LiI (P63mc) by MACE-MPA-0+D3(BJ) (machine-learned potential) => formation energy -1.47 eV per atom [measured: LiI (Fm-3m): formation enthalpy = -270.41 kJ/mol (298.15 K)]
Ga3AlN3Sb (P3m1) by PET-OMAD-S (machine-learned potential) => formation energy -0.50 eV per atom
Y2O3 (P42/nnm) by r²SCAN => formation energy -3.44 eV per atom [measured: Y2O3 (C): formation enthalpy = -1905.3 kJ/mol (298 K)]
MgSiP2 (Pna21) by DFT-LDA => formation energy -0.41 eV per atom
CaSn2ZnO4 (P4mm) by rev-vdW-DF2 => formation energy -1.76 eV per atom
ordered WS1.25Se0.75 (Pm), Pm configuration, 45% heteroatomic pairs by PET-OMat-S (machine-learned potential) (remark: doubtful: it includes the strain energy of another functional's geometry) => formation energy -0.69 eV per atom
ordered Ga0.4Al0.6Sb0.2As0.8 (I-4m2) by GGA-PBEsol => formation energy -0.30 eV per atom
P2Te2S, two-dimensional crystal by PET-OMat-S (machine-learned potential) => formation energy 0.14 eV per atom
TaVCN (R3m) by GGA-PBE (remark: doubtful: it includes the strain energy of another functional's geometry) => formation energy -0.79 eV per atom
CoPt3Ni2Si3 (P3m1) by r²SCAN => formation energy -0.33 eV per atom
Al2LuScO6 (P-6m2) by GGA-PBEsol => formation energy -2.87 eV per atom
Cd6SSe5 (Cm) by GGA-PBEsol (remark: doubtful: it includes the strain energy of another functional's geometry) => formation energy -0.57 eV per atom